Computed values

Calculations on Ag8Sn3 (P2_1/m) with r2SCAN yield a ΔHf of 0.03 eV per atom. With r2SCAN+rVV10, against HSE06's band edges, we obtain for O_F in C2S2F4 (Pbca) (remark: relaxed again to a volume 10% smaller than its try's) a classical carrier capture barrier ΔEb of 0.23 eV and an acceptor-related emission peak energy of 0.85 eV. Calculations on V3Ni4As4 (Pm) with r2SCAN yield a theoretical density of 7.42 g/cm3, an energy above the convex hull of competing phases of -5 meV per atom, an E_coh of 4.49 eV per atom and a N(EF) of 0.45 per eV per atom. With r2SCAN+rVV10, we obtain for ZnGeAsP (I2_12_12_1) an effective mass of electrons of 0.27 m_e. With r2SCAN, we obtain for Ce2Nd2O7 (Fd-3m) a ΔHf of -3.62 eV per atom. Calculations on lithium ditungstate (Li2W2O7) (P-1) with r2SCAN yield a theoretical density of 6.02 g/cm3, an energy above the convex hull of competing phases of -4 meV per atom and an E_coh of 5.91 eV per atom. With r2SCAN, we obtain for Ba7MgTa32O88 (P312) a volume per atom of 13.3 Å³/atom. With PBEsol, we obtain for the (011) surface of Y2Si (Cmcm) a surface energy per unit area of 1.11 J m-2. With PBEsol, we obtain for TaPt6Zn (P4/mmm) a calculated energy band gap of 0.00 eV. Calculations on the (101) face of Er2Rh3Ga5 (Ibam) with r2SCAN yield a surface energy per unit area of 1.35 J m-2. With r2SCAN, we obtain for hexagonal barium aluminum oxide (P6_3) a shear modulus of 42 GPa and an elastic modulus (E) of 109 GPa. Calculations on Sr2NiTeO6 (P2_1/c) with r2SCAN+U yield a magnetization M of 0.00 μB/atom.